Within r²SCAN, PdV2O6 (R3) is found to have a max. atomic spin moment ms of 1.260 Bohr magnetons.
InGa3Te4 (P3m1) (+1% axial strain in the [1-100] direction) was studied in PBE+D3(BJ), where its strain energy per atom equals 0.523 meV atom⁻¹ and its σ_uniaxial (tensile > 0) equals 0.582 GPa.
Within PBE+U, Mn2BiSb2O7 (Cmc21) is found to have an a of 20.58 angstrom, a lattice constant b of 5.737 angstrom and a c-axis lattice parameter of 5.626 angstrom.
W4S5Se3 (Pm) ((001) plane strained biaxially by +3%) was studied in GFN1-xTB (tight binding) (remark: doubtful: it relaxed to a cell whose proportions differ from the given one's by over 8%), where its cell volume per atom equals 18.6 Å³/atom.
hexagonal GeO2 (+1.5% axial strain in the [1-100] direction) was studied in PBE, where its strain energy per atom equals 0.438 meV atom⁻¹ and its σ_uniaxial (tensile > 0) equals 0.696 GPa.
SiO2 (Ima2) ((001) plane strained biaxially by +1%) was studied in WC, where its strain energy per atom equals 1.292 meV atom⁻¹ and its mean in-plane stress σ∥ (positive = tensile) equals 1.193 GPa.
Within PBE, PbSi5Ge6 (P3m1) (uniaxially strained by +3% along [0001], zero transverse strain) is found to have a N(E) within ~0.4 eV of EF of 0.172 states/eV per atom, a strain energy per atom of 7.505 meV atom⁻¹ and a σ_uniaxial (tensile > 0) of 2.960 GPa.
Within PBE, ScIn2GaO6 (P-6m2) (at p = 4 GPa) is found to have a computed E_gap of 1.84 eV.